Simulation summary

compound; space group; system; theory; remark; result
free-standing (-111) slab of monoclinic (P21/c) ZrO2 with 6 cation layers; -; with 2 H2O taken up on each face, doped with 1 Al for Zr and 1 interstitial H per 44 Å² cell, dopants in the second cation layer; r2SCAN+rVV10; this method missed its lab check; segregation energy from the film's middle (negative if favorable) -0.093 eV per Al
orthorhombic (Pca2_1) ZrO2(001) ferroelectric capacitor with Mo(110) electrodes at zero bias; -; 8 cation planes thick, bcc Mo strained to fit the film, abrupt single-domain model, polarization counted from cubic fluorite, with 1/2 O removed for each outermost cation at its top interface, polarized toward the top interface; HSE06 band edges on the r2SCAN+rVV10 line-up; this method missed its lab check; "electron barrier (interface that the polarization points away from) 1.79 eV; electron barrier (interface that the polarization points toward) 1.45 eV; hole barrier (interface that the polarization points away from) 3.77 eV; hole barrier (interface that the polarization points toward) 4.11 eV"
hexagonal rhenium (Re); P63/mmc, hexagonal; Ga diffusing by the vacancy mechanism, on the Re sublattice, in a pair with one Re vacancy; DFT-r2SCAN; -; "Bader charge of Ga (at the transition state) 0.14 e; magnetic moment of Ga (at the transition state) 0 μB; relaxation volume (at the transition state) -3.6 Å³; shortest Ga-Re distance (at the transition state) 2.59 Å"
glassy In2O3; -; "In atom (bonded to 5 O; 2.90 Å from the defect) at interstitial H (charge -1; as H on metal; nearest metals In at 1.9 Å, In at 2.0 Å, In at 2.9 Å, In at 3.3 Å and In at 3.4 Å)"; DFT-r2SCAN; "not checked against measurements; a learned potential made the glass; the structure isn't a minimum in HSE06; usually not the lowest form at this charge; without the cell's charged background, about 0.2 eV higher per unit of positive charge; with the core hole its sign may differ"; "initial-state In 1s binding-energy shift (relative to its element's mean in the defect-free film) 0.24 eV; initial-state In 1s binding-energy shift (relative to the same atom without the defect) -0.02 eV"
amorphous In-Zn mixed oxide with a molar In-to-Zn ratio of 2:1; -; "In atom (with a share of the trapped electrons; neighbours O at 2.12, 2.15, 2.18 and 2.20 Å; nearest metal In at 2.77 Å; 4.55 Å from the defect) at interstitial H (charge -1; as a hydroxyl; nearest metals In at 2.5 Å, Zn at 2.5 Å, In at 2.6 Å, In at 2.7 Å and In at 3.0 Å)"; HSE06 on r2SCAN geometries; "such values missed their lab check, which had only other elements; a learned potential made the glass; it may ionize in a larger cell; metals trap two of the electrons, and in HSE06 such forms are almost never as stable as charge +1"; "quadrupole coupling C_Q of ¹¹⁵In -168 MHz; field-gradient asymmetry η 0.61"
hydroxylated monoclinic ZrO2(001), with 7.5 bridging OH per nm²; -; band of the O-H stretch of hydrogen-bonded OH bonded to two Zr (3 modes per cell) at the reacting site before the step O-H* + SiMe3(NMe2) → O-SiMe3* + HNMe2, 1.1 nm² cell; DFT-PBEsol; not checked against measurements; infrared intensity (per cell, field normal to the surface) 7.8 km/mol
free-OH-terminated a-SiO2, reconstructed, then dosed with HF at 5.5 nm⁻²; -; recoil ejection of OSiF2(OH) from the surface, individual trajectory after a 14.4 eV surface-normal kick toward the vacuum on OSiF2(OH) as a whole, linked to the slab by 1 O–Si bond, its O located 2.54 Å below the uppermost atom, 1.45 nm² cell at 0 K; r2SCAN molecular dynamics; a learned potential made the glass; "rise of the OSiF2(OH) (at 134.36 fs) 3.52 Å; rise of the OSiF2(OH) (at 166.43 fs) 4.01 Å; rise of the OSiF2(OH) (at 203.07 fs) 4.52 Å"
orthorhombic Pmc2₁ MgZnO2 with Zr at 1.3×10²¹ cm⁻³ on 6.25% of Mg sites; -; ordered alloy supercell, periodic charge-neutral doping, pristine r2SCAN lattice constants, SOC not included; TASK on r2SCAN geometries; not checked against measurements; "shift of the valence band edge on doping (aligned at the host's cores) -0.074 eV; spectral weight kept by the valence band edge 89 %; share of the valence band edge on Zr 0.1 %; shift of the conduction band edge on doping (aligned at the host's cores) -0.251 eV; spectral weight kept by the conduction band edge 98 %; share of the conduction band edge on Zr 1.7 %"
zinc-blende ZnS; -; pair made of Zn-site Na and S-site Cl, minimum-energy configuration at every charge state; DFT-r2SCAN; not checked against measurements; isotropic principal value of the elastic dipole (positive if it expands the crystal) (charge 0) 7.6 eV
gas-phase ligand exchange Cu(P(CH3)3)(acac) + Al(CH3)3 → Cu(P(CH3)3)(CH3) + Al(acac)(CH3)2; -; acac: acetylacetonate; ωB97X-D3(BJ); -; "reaction entropy at 298 K and 1 bar -19.3 J/(mol K); zero-point contribution to the reaction enthalpy 3.9 kJ/mol"
amorphous In-Ga-Zn-O (In:Ga:Zn = 3:2:1); -; "O atom (bonded to 3 In and 1 Ga; 2.65 Å from the defect) at interstitial H (charge -1; as H on metal; nearest metals Ga at 1.6 Å, Ga at 2.9 Å, In at 3.0 Å, Zn at 3.5 Å and Ga at 3.5 Å)"; DFT-r2SCAN; "such values missed their lab check; a learned potential made the glass; usually not the lowest form at this charge"; "quadrupole coupling C_Q of ¹⁷O 1.57 MHz; field-gradient asymmetry η 0.84"
Ta in place of one N atom 2.4 Å below the N-terminated ε-TaN(10-11) surface; -; Ta relaxes off the site; r2SCAN+rVV10 on rescaled rev-vdW-DF2 geometries; "the same calculation in rev-vdW-DF2 missed its lab check on pure metals; metastable, as a structure with a displaced host atom lies over 1 eV lower"; substitution energy (Ta taken from solid Ta, N returned to gaseous NH3 minus 3/2 H2) 8.51 eV
amorphous Ga-Zn mixed oxide with a molar Ga-to-Zn ratio of 1:2; -; "O atom (bonded to 1 Ga and 3 Zn; 2.65 Å from the defect) at an O vacancy (charge +2; the missing O was bonded to 1 Ga and 3 Zn; nearest metals Ga at 1.8 Å, Zn at 2.2 Å, Zn at 2.3 Å, Zn at 2.3 Å and Zn at 3.1 Å)"; LAK on r2SCAN geometries; "such values missed their lab check; a learned potential made the glass"; quadrupole coupling C_Q of ¹⁷O 2.79 MHz
W at the Σ3 (112)[1-10] symmetric tilt grain boundary in fcc Cu; -; substituting for Cu, 3.19 solute atoms per nm²; PBEsol + Landauer transport; "the same calculation in r2SCAN missed its lab check on pure metals' clean boundaries; may not be converged"; "specific resistance added to the clean boundary's 1.02 fΩ m²; specific resistance 1.12 fΩ m²; mean electron reflection probability 55.9 %; Landauer conductance per area 0.4981 ×10¹⁵ S/m²"
α-Ga2O3 (R-3c) with Ge/(Ge+Ga) = 6.25% (2.6×10²¹ cm⁻³); -; periodically doped with neutral impurities, r2SCAN cell parameters from before doping, excluding SOC; TASK on r2SCAN geometries; not checked against measurements; calculated band gap of the undoped host 4.581 eV
OH-terminated 4H-SiC(0001) (one OH per surface Si atom); -; "W atom (in F5W; bonded to 5 F, and to O of the surface) of the adsorbed product of the step O-H* + WF6 → O-WF5* + HF, θ = 1.02 nm⁻²"; HSE06 ΔSCF on r2SCAN+rVV10 geometries; "not checked against measurements; an idealized termination; the product may have lower forms; less sure, as electrons probably drifted into a level that the hole pulls down; less sure for a transition metal in a compound"; core-level W 4f7/2 binding-energy shift (relative to W bonded to 6 F in gaseous WF6) -4.02 eV
zinc blende ZnS with Ca on 16.7% of the cation sites; -; stress-free, one quasi-random Zn40Ca8S48 cell; DFT-r2SCAN; not checked against measurements; energy relative to the wurtzite phase 9.8 meV per formula unit
cubic silver (Ag); Fm-3m, cubic; Cl at a vacancy trap site, vacancies in thermal equilibrium, Cl2 partial pressure of 1 bar, neglecting compound formation; DFT-r2SCAN; not checked against measurements; "log10 of the solubility in Cl atoms per host atom (100 °C) -3.5; log10 of the solubility in Cl atoms per host atom (400 °C) -3.5; log10 of the solubility in Cl atoms per host atom (800 °C) -3.4"
Cr at the Σ13 (431)[-111] STGB in bcc Mo; -; one impurity atom per 1.01 nm²; DFT-PBEsol; the same calculation in r2SCAN missed its lab check; segregation energy from a substitutional site in bulk Mo (negative if bound) (most stable site) -0.52 eV
Ge_Hf defect near the interface between amorphous HfO2 and the amorphous InGaZn4O7 beneath it; -; within a-HfO2, 1.1 Å beyond interface 1, first shell of 5 O; DFT-HSE06; "one site in one model; includes a wider rearrangement of the stack; involves a charge at which the stack's own anions bond to each other; this method missed its lab check; includes rebonding"; mass-weighted displacement ΔQ between the charge states (+2/0) 15.5 amu^½ Å
atomic hydrogen adsorbed on the Si-terminated (10-12) surface of NbSi2 with 3.9 preadsorbed N(CH3)2 per nm²; -; slab area 1.53 × 10⁻¹⁴ cm² per cell; rev-vdW-DF2; -; "shortest bond from adsorbate H to surface Si 1.66 Å; shortest bond from adsorbate H to surface Nb 2.05 Å"
cubic tantalum carbide (TaC); Fm-3m, cubic; Ta-site Os; RPBE on r2SCAN geometries; not checked against measurements; solution energy (against bulk Os and bulk Ta) 3.82 eV
N_Si in the vicinity of the SiO2/Si(001) interface; -; 1.5 Å from interface 2 into the Si, bonds to 2 O and 2 Si; DFT-HSE06; "one site in one model; its rebonding leaves an atom further out short of a bond"; "net spin moment (charge state -1) 0.00 μB; length of the N atom's shortest bond, to Si (charge state -1) 1.760 Å; intrinsic atomic orbital (IAO) charge of the N atom (charge state -1) -1.05 e"
gas-phase ion-pair formation e⁻ + Zr(MeCp)(OMe) → Zr(MeCp)⁺ + OCH3⁻ + e⁻; -; -; CCSD(T)//ωB97X-D3(BJ); not checked against measurements; thermochemical threshold energy at 0 K 9.18 eV